| formula | space group | case | functional | remark | electron affinity [eV] |
|---|---|---|---|---|---|
| TiWO5 | Cm, monoclinic | (0 1 0) slab, film thickness 7.6 Å | HSE06 | - | 4.24 |
| CaPdSeO6 | P312, trigonal | (11-20) slab, film thickness 5.0 Å | PBEsol | - | 5.96 |
| ordered In0.75Ga0.25Te0.25Se0.75 | Pm, monoclinic | free-standing 2D crystal, N = 2 layers | r2SCAN+rVV10 | doubtful | 3.94 |
| Sb6Se2Te7 | Cm | sheet, 1 layer | r2SCAN+D3(BJ) | doubtful | 4.18 |
| ordered SrAuP0.5As0.5 | P-6m2, hexagonal | (11-20) slab, film thickness 4.4 Å | optB88-vdW | - | 3.21 |
| Ca4PbTe5 | I4/mmm | (100) surface, 9.0 Å film | LDA | - | 3.32 |
| Bi3SbSe6 | P21/m, monoclinic | (0 1 0) slab, film thickness 6.1 Å | N12 | doubtful: the cells may differ in a second way, such as a distortion that only some of them made, so their differences needn't come from the stated change | 3.76 |
| W2S3Te | - | Bi substituting for W (next to 5 S and 1 Te) in a sheet, 1 in 12 | r2SCAN | doubtful | 5.37 |